- RuTi₂Si₂ (space group C2/m): optB88-vdW calculated energy gap 0.00 eV
- ordered MgS₀.₂₅Se₀.₅Te₀.₂₅ (space group P4̄m2), -1.6% uniaxial strain along [110]: hybrid DFT (HSE06) calculated energy gap 2.78 eV
- CoKO₂ (space group P4/nmm), -1% biaxial strain in the (001) plane: DFT-PBEsol (remark: not the ground state) calculated energy gap 0.00 eV
- Sc₄AsP₂Te (space group Cmmm): MS0 calculated energy gap 0.00 eV
- ordered Sr₀.₅Ca₁.₅CdO₃ (space group C2): hybrid DFT (HSE06) calculated energy gap 3.44 eV
- Al₂InAsSb₂ (space group Cm): hybrid DFT (HSE06) calculated energy gap 0.42 eV
- TiCu2Al (space group Fm-3m): r²SCAN+D3(BJ)-ATM calculated energy gap 0.00 eV
- Ba2CaTe3 (space group P-3m1): LMBJ calculated energy gap 2.16 eV
- NbTaSr₂O₇ (space group Cm): B1WC calculated energy gap 5.65 eV
- Pb2Ge3Si3 (space group Amm2): HISS (remark: doubtful) calculated energy gap 0.30 eV
- PtMnF₆ (space group R3̄), +3% uniaxial strain along [11-20], other dimensions held: hybrid DFT (HSE06) calculated energy gap 3.74 eV
- Ga₂MgGeN₄ (space group I4̄2m), on the lattice of MgGa2SnN4: hybrid DFT (HSE06) calculated energy gap 2.75 eV
- BeCdSn2P4 (space group I-4): PBE0 calculated energy gap 2.23 eV
- YIn2AlN4 (space group I-4): hybrid DFT (HSE06) calculated energy gap 2.24 eV
- Pt₆YSb (space group P4/mmm): hybrid DFT (HSE06) calculated energy gap 0.00 eV
- Sr4Te2BrCl3 (space group Cm): GLLB-SC calculated energy gap 5.42 eV
- ordered Ag₂GeS₂Te₀.₅Se₀.₅ (space group Cm): hybrid DFT (HSE06) calculated energy gap 1.45 eV
- InCdSbSe (space group R3m): AM05 calculated energy gap 0.00 eV
- ordered PbSnS₀.₅Se₁.₅ (space group Pmm2): HISS calculated energy gap 0.33 eV
- PtHf₂Se₃STe₂ (space group Cm), +1% biaxial strain in the (001) plane: M05 calculated energy gap 1.57 eV
- L12 TiPd3 (space group Pm-3m), +0.75% biaxial strain in the (111) plane: HISS calculated energy gap 0.00 eV
- Al₄Cu₅W (space group P4/mmm), on the lattice of WRu5Al4: hybrid DFT (HSE06) calculated energy gap 0.00 eV
- TaTiHf4Si4 (space group P4/m): hybrid DFT (HSE06) calculated energy gap 0.00 eV
- ZnCdHg2Te4 (space group P-42m): DFT (LDA) calculated energy gap 0.00 eV